1. CaScCu2Ga2 [P-3m1, trigonal], (11-20) surface plane, film thickness 6.4 Å: vdW-DF near-Fermi-level density of states (DOS, window half-width ≈ 0.2 eV) 0.849 states/eV per atom
2. Nb7S12 [C2/m], sheet, 1 layer: rev-vdW-DF2 electron work function 6.19 eV
3. HfZr2SSe5 [P3m1, trigonal], Cl_Se (site 3 of 5), 1/20 substitution: rev-vdW-DF2 ΔE_sub -0.58 eV
4. Sr2Au3AgGa4 [P-4m2], neutral Au vacancy (5-fold site), 30-atom cell: r2SCAN+rVV10 near-Fermi-level density of states (DOS, window half-width ≈ 0.4 eV) 0.430 states/eV per atom
5. Ta4W, (100)-oriented film, parent-cubic {210} orientation, with a thickness of about 7 Å: rMS-RPBEl near-Fermi-level density of states (DOS, window half-width ≈ 0.2 eV) 0.941 states/eV per atom
6. Ba2SrWO6 [C2/m, monoclinic], (010) surface plane, film thickness 12.0 Å: r2SCAN surface energy γ 0.92 J/m2
7. Nb2AlC MAX phase, Y_Nb, 1/16 substitution: r2SCAN ΔE_sub 0.93 eV
8. perovskite zinc metagermanate [Pnma, orthorhombic], Cu_Ge, 1/8 substitution: vdW-DF-cx (remark: doubtful: it includes the strain energy of another functional's geometry) ΔE_sub 4.69 eV